Calculated properties

Compound & Case & Theory & Remark & Zero-point energy [eV] \\
\hline
gaseous WCl5(OtBu) & name: (tert-butoxo)pentachlorotungsten & ωB97X-D3(BJ) & - & 3.645 \\
gaseous TeMe(NEt2)⁺ & doublet, cation of: (diethylamido)(methyl)tellurium & ωB97X-D3(BJ) & the ion is at best metastable & 4.829 \\
gaseous Co(CO)2(NO)(thf)⁺ & doublet, cation of: dicarbonyl(nitrosyl)(tetrahydrofuran)cobalt & ωB97X-D3(BJ) & - & 3.862 \\
gaseous Cr(C2H4)(CO)4⁺ & quartet, cation of: tetracarbonyl(ethylene)chromium & ωB97X-D3(BJ) & a ground state's spin is unsure & 2.318 \\
gaseous Zr(NHtBu)(OMe)3⁺ & doublet, cation of: (tert-butylamido)trimethoxozirconium & ωB97X-D3(BJ) & - & 7.167 \\
gaseous MoF5(NiPr2)⁺ & doublet, cation of: (diisopropylamido)pentafluoromolybdenum & ωB97X-D3(BJ) & the ion is at best metastable & 5.699 \\
gaseous PMe2(NiPr2)⁺ & doublet, cation of: (diisopropylamino)dimethylphosphine & ωB97X-D3(BJ) & - & 7.474 \\
gaseous Ti(OMe)4(NHMe2)⁻ & doublet, anion of: (dimethylamine)tetramethoxotitanium & ωB97X-D3(BJ) & - & 7.060 \\
gaseous BMe2(SiMe3)⁻ & doublet, anion of: dimethyl(trimethylsilyl)borane & ωB97X-D3(BJ) & more diffuse functions might bind the anion more; the ion is at best metastable & 5.055 \\
gaseous Hf(NMe2)3(SMe) & name: tris(dimethylamido)(methanethiolato)hafnium & ωB97X-D3(BJ) & - & 7.751 \\
gaseous Mg(iPr)2⁺ & doublet, cation of: diisopropylmagnesium & ωB97X-D3(BJ) & - & 4.985 \\
gaseous WOCl4(py) & name: tetrachlorooxo(pyridine)tungsten & ωB97X-D3(BJ) & - & 2.756 \\